DFT results

formula  space group  system  functional  remark  result
freestanding (001)-oriented film of θ-phase Al2O3 (C2/m, 6 cation layers thick)  -  3 H2O adsorbed per side per 34 Å², (2×1) surface unit cell, indices of the 11.8 × 2.9 × 5.6 Å bulk cell  LDA on r2SCAN+rVV10 geometries  not checked against measurements  energy relative to bulk corundum (α phase, R-3c) and isolated H2O at 0 K -20.8 meV per cation; energy of the crystal that it was cut from relative to the bulk α (corundum, R-3c) phase 127.8 meV per cation
bulk SnF4  I4/mmm  etch reaction SnF4(s) + 2 PMe3(g) → SnF4(PMe3)2(g)  rev-vdW-DF2//r2SCAN+rVV10  only r2SCAN+rVV10 has a lab check's verdict  overall energy of reaction per atom etched -0.94 eV
amorphous indium gallium zinc oxide with an atomic ratio of In:Ga:Zn = 1:3:6  -  O atom (bonded to 1 Ga and 2 Zn; 3.20 Å from the defect) at interstitial H (charge -1; as H on metal; nearest metals Ga at 1.6 Å, Zn at 2.1 Å, In at 2.7 Å, Zn at 3.2 Å and Ga at 3.3 Å)  LAK on r2SCAN geometries  such values missed their lab check; a learned potential made the glass; usually not the lowest form at this charge; includes a lasting rearrangement of the glass  ¹⁷O NMR quadrupolar coupling parameter C_Q 4.31 MHz
the aqueous cleavage of the Ge-O bond of Ge(OH)3-OSiH3 (a cluster model of SiGe's oxide) by HBr  -  3 further explicit waters, etchant at 1 mol/L, its parts already together, associative path  ωB97M-V/SMD//B3LYP-D4  this method missed its lab check; the change with temperature is unreliable  maximum Gibbs energy rise from the reactants or any minimum to a later transition state at 80 °C 53.6 kJ/mol; base-10 logarithm of the per-bond Eyring rate in s⁻¹ at 80 °C and a pre-associated etchant concentration of 1 mol L⁻¹ 4.9
gas-phase dissociative electron attachment e⁻ + B(allyl)Me2 → B(allyl)Me + CH3⁻  -  -  r2SCAN-D4//ωB97X-D3(BJ)  not checked against measurements  0 K thermochemical limit for the reaction 3.37 eV
TiSi2O6 (amorphous)  -  reaction Ti-O + H2O → Ti-OH + H-O of one molecule with one Ti-O bond, attack on the Ti of an TiO4 unit at one 1.75 Å bond chosen for a low saddle point, leaving O shared by 2 Ti with a bridging angle of 99°  PBE0-D3(BJ) on r2SCAN+rVV10 geometries  a learned potential made the glass  calculated gamma-point energy gap of the simulation cell before exposure to the molecule 5.79 eV; calculated Γ-point band gap of the supercell in the pre-reaction complex 5.95 eV
AlHF(ads) → AlH(ads) + F(ads) on NiAl(110) with mixed Al/Ni termination  -  -  RPBE//rev-vdW-DF2  this method puts whole depositions too far uphill  reaction energy with each species adsorbed separately 0.84 eV
clean ruthenium (0001) surface  -  tetrakis(tert-butoxo)hafnium adsorbed on a full inhibitor layer of butylphosphonic acid (bound by BuPO3H2 → PC4H10O3* + ½ H2; 5.7 per nm²), surface cell area 1.57 nm²  r2SCAN+rVV10  the reference layer relaxed to a lower form  nearest molecule-to-inhibitor H-H distance 2.16 Å; precursor Hf height relative to the top of the undisturbed layer (highest heavy atom) 4.0 Å; Bader net charge of the adsorbate 0.01 e
oxygen vacancy (V_O) in low-density amorphous InGaZnO4 (ρ = 5.53 g/cm³)  -  168-atom model no. 3  HSE06 + transition-state theory with r2SCAN prefactors  a learned potential made the glass; not checked against measurements; corrected for the glass's own relaxation  log10 D (cm²/s) at 100 °C, EF at the CBM, with trapping in charge state 0 -18.6; log10 D (cm²/s) at 200 °C, EF at the CBM, with trapping in charge state 0 -15.1; log10 D (cm²/s) at 300 °C, EF at the CBM, with trapping in charge state 0 -12.8; log10 D (cm²/s) at 400 °C, EF at the CBM, with trapping in charge state 0 -11.2
Si0.5Ge0.5(100)-(2×1) with Cl-capped dimers (one Cl per dimer atom) and adsorbed Si2H6  -  coverage 0.82 per nm², reacted: split into SiH3Cl (with Cl from the surface, unbound) and SiH3 (on Ge), 1 Si-Si bond opened  rev-vdW-DF2//r2SCAN+rVV10  not checked against measurements; one random arrangement of the alloy; other products may be lower  reactive chemisorption energy, gas-phase reference (negative = exothermic) -0.85 eV
oxygen vacancy (V_O) close to the interface between amorphous Al2O3 and amorphous InGa3Zn2O8  -  site in the amorphous Al2O3 film, 4.2 Å off interface 1, CN = 4 (Al)  r²SCAN  one site in one model; one charge is only metastable; a lower structure may be missing; the same calculation in HSE06 missed its lab check  E(+2/+1) − EV, with EV of amorphous InGa3Zn2O8 3.45 eV; E(+2/0) − EV, with EV of amorphous InGa3Zn2O8 2.94 eV
F adatom on clean Ni(111)  -  adsorbate surface density 1.20 × 10¹⁸ m⁻²  rev-vdW-DF2  the same calculation in r2SCAN+rVV10 missed its lab check  adsorption energy, defined as E(adsorbate/surface) − E(surface) − E(free adsorbate) -4.12 eV; adsorption energy referenced to half a gas-phase F2 molecule -2.94 eV
gaseous Y(MeCp)3  -  name: tris(methylcyclopentadienyl)yttrium  ωB97X-D3(BJ)  -  E_ZPE 9.182 eV
wurtzite AlN alloyed with Ca and Si at 4.17% and 4.17% of the cation sites, respectively  -  no applied stress, one quasirandom Al44Ca2Si2N48 supercell, single-domain homogeneous reversal by way of the h-BN-type structure  HSE06 on r2SCAN+rVV10 geometries  not checked against measurements  transition-state energy for polarization switching, relative to the initial polar state 245.7 meV per formula unit
elementary step NH3* + Br* ⟶ NH2* + HBr* on Al-terminated γ-phase TiAl(110)  -  -  harmonic transition-state theory on r2SCAN+rVV10//rev-vdW-DF2  the same calculation in rev-vdW-DF2 missed its lab check on barriers; a lower minimum lies just before the saddle; the slab's lower magnetic state isn't used  log10 of the forward rate constant in s⁻¹ at 200 °C, per site at unit coverages -3.6; log10 of the forward rate constant in s⁻¹ at 300 °C, per site at unit coverages -0.9; log10 of the forward rate constant in s⁻¹ at 400 °C, per site at unit coverages 1.1
gas-phase reaction BHEt2 → BEt2 + H  -  -  a collision-limit estimate on ωB97M(2)//PBE0-D3(BJ)  not checked against measurements  upper bound on log10(k∞/s⁻¹) at 200 °C -31.2; upper bound on log10(k∞/s⁻¹) at 300 °C -22.8; upper bound on log10(k∞/s⁻¹) at 400 °C -16.9
Al(CH3)Br2* → Al(CH3)Br* + Br* on Mo(321)  -  -  optB88-vdW//rev-vdW-DF2  the same calculation in rev-vdW-DF2 missed its lab check; no saddle, as the path falls straight to the products; a reactant or product has no intact minimum; further bonds break past the saddle  peak energy of the proposed reaction pathway with respect to the gaseous reactant -3.24 eV
the gas-phase dissociative ionization e⁻ + AgCl(PH3) → Ag(PH3)⁺ + Cl + 2 e⁻  -  -  PBE0-D3(BJ)//ωB97X-D3(BJ)  not checked against measurements  0 K thermochemical limit for the reaction 10.11 eV
interstitial O in a Pt(111)/m-HfO2(010)/Pt(111) stack  -  distance to the outermost electrode plane 1.9 Å, interface 1, sheet density 9.4×10¹³ cm⁻²  HSE06  one site in one model; run without spin; only its sign was checked against measurements  change in electron barrier height, ΔΦB,n (positive = higher EWF) 0.25 eV
In-Ga-O in the amorphous phase (In:Ga at. ratio 3:1)  -  O atom (bonded to 3 In; 2.90 Å from the defect) at an O vacancy holding two H (charge +2; as one H on metal and a hydroxyl; the missing O was bonded to 1 In and 2 Ga; nearest metals In at 1.8 Å, Ga at 1.8 Å, Ga at 2.7 Å, Ga at 2.9 Å and Ga at 3.5 Å)  r²SCAN  such values missed their lab check; a learned potential made the glass  ¹⁷O NMR quadrupolar coupling parameter C_Q -2.86 MHz; electric field gradient asymmetry parameter 0.53
a-In2O3  -  O atom (bonded to 4 In; 3.28 Å from the defect) at an O vacancy (charge 0; the missing O was bonded to 4 In; nearest metals In at 1.6 Å, In at 1.8 Å, In at 2.2 Å, In at 2.5 Å and In at 3.6 Å)  r²SCAN  not checked against measurements; a learned potential made the glass; with the core hole its sign may differ  initial-state contribution to the O 1s binding energy shift from the average over O atoms in the defect-free film 0.14 eV; change in the atom's initial-state O 1s binding energy on introducing the defect 0.13 eV
gas-phase dissociative electron attachment e⁻ + ZnEt(NCO) → ZnEt⁻ + NCO  -  -  CCSD(T)//ωB97X-D3(BJ)  not checked against measurements  0 K thermochemical limit for the reaction 3.89 eV
single Cu adatom at an In-substituted B-type step of Cu(111), with every second edge atom replaced by In  -  -  transition-state theory on RPBE with r2SCAN+rVV10's prefactor  the same calculation in r2SCAN+rVV10 missed its lab check on barriers; the adatom is metastable, as it's lower once it enters or rearranges the surface; the added element's arrangement is assumed; the prefactor is assumed, and may be tenfold off  per-path rate constant for interlayer exchange down the step at 25 °C 7.9e+10 s⁻¹
reaction Pt(CH3)3Cp(g) + 1/2 Si2H6(g) → PtSi(s) + CpH(g) + 3/2 C2H4(g) + 5/2 H2(g)  -  -  CCSD(T) with measured sublimation enthalpies and rev-vdW-DF2's formation energy of the solid  -  heat of reaction at 298 K (ΔH) -1.84 eV
amorphous SiBCN with 8 at.% H (Si28B24N54C8H10 model)  -  reaction B-N + H2O → B-OH + H-N of one molecule with one B-N bond, for the bond with the lowest-lying transition state identified  PBE0-D3(BJ) on r2SCAN+rVV10 geometries  barely checked against measurements; the glass is a bond-switching model; this glass's gap and easiest reactions may be those of defects; probably about 0.2 eV too low, to judge by coupled cluster on molecules; the attacked bond doesn't fully break; includes the molecule's move from another atom, where it may react more easily  activation energy relative to the molecule's lowest-energy state next to the bond 0.95 eV
aqueous scission of the yttrium–oxygen bond in YF2(H2O)-OY(OH)2(H2O) (a molecular model for Y2O3) by HF in the presence of H3O⁺  -  with 3 extra waters treated explicitly, 1 mol L⁻¹ preassembled etchant, metal first coordinates the incoming group  PBE0-D3(BJ)/SMD//B3LYP-D4  this method missed its lab check; the change with temperature is unreliable; the metal has fewer neighbors than in many solids, so may react far more easily than its film; the metal may hold too few waters; ωB97M-V's barriers on metals are below measured ones; forms with a further bridge, which can be much lower, were left out  base-10 logarithm of the per-bond Eyring rate in s⁻¹ at 80 °C and a pre-associated etchant concentration of 1 mol L⁻¹ 7.9
first transition state in the aqueous cleavage of the Ge-O bond of Ge(OGeH3)(OH)2-OGeH3 (a cluster model of GeO2) by H2O2 (keeping its O-O bond)  -  3 further explicit waters, etchant at 1 mol/L, associative path; at this point: Ge-O forms and 3 H transfers  B3LYP-D4/C-PCM  -  internuclear distance of the scissile Ge–O bond to the leaving group 1.809 Å; unsigned wavenumber of the imaginary mode 574 cm^-1; Ge···O distance for the bond being formed 1.964 Å; entering group–reaction centre–leaving group angle 89 °
gas-phase ion-pair formation e⁻ + AlCpCl → AlCl⁺ + Cp⁻ + e⁻  -  -  B2GP-PLYP-D3(BJ)//ωB97X-D3(BJ)  not checked against measurements  0 K thermochemical limit for the reaction 8.89 eV
MFM capacitor at V = 0 (film: Pca21 HfO2 (111), both electrodes: Ru (0001))  -  6 cation planes thick, hcp Ru strained to fit the film, abrupt single-domain model, polarization counted from cubic fluorite, at the interface that the polarization points away from  r2SCAN+rVV10  not checked against measurements  interfacial O–Ru contact density (O in the film, Ru in the electrode) 11.1 per nm²; min. contact length (film O to electrode Ru) 1.98 Å; average contact length d_avg from oxygen in the film to ruthenium in the electrode 2.21 Å; interfacial Hf–Ru contact density (Hf in the film, Ru in the electrode) 33.4 per nm²; min. contact length (film Hf to electrode Ru) 2.97 Å; average contact length d_avg from hafnium in the film to ruthenium in the electrode 3.44 Å
fluorinated monoclinic HfO2(-111), with 18.3 F per nm²  -  surface Hf atom (bonded to 4 O and 3 F; 2.7 Å below the adsorbate-free surface's top heavy atom) beside intact adsorbed SiMe3Cl, coverage 0.76 per nm²  HSE06 ΔSCF on r2SCAN+rVV10 geometries  its lab check passed, but had no case like this; the surface is metastable, as it has a lower form; a bond of the surface opens; less sure for a transition metal in a compound  Hf 4f7/2 binding energy shift relative to the substrate peak 0.79 eV
β-Si3N4  P63/m  Ge incorporated on the N sublattice (GeN), charge +1, on the N site with 3 Si at 1.73 Å, atom: Ge with 1 N at 2.16 Å and 3 Si at 2.19 Å, part of the defect  r²SCAN  -  Ge Bader charge q (ground state) -1.09 e
β-Ga2O3  C2/m  N interstitial (N_i), global-minimum configuration found for each charge state  HSE06  the supercell may bias an open shell's anisotropy; not checked against measurements  sensitivity of the defect formation energy to biaxial tensile strain in the (001) plane, charge state +1, electron chemical potential at the VBM -74 meV/%; ∂E_form/∂ε for [100] uniaxial loading with free lateral relaxation, tensile strain positive, charge +1, Fermi energy at the VBM -13 meV/%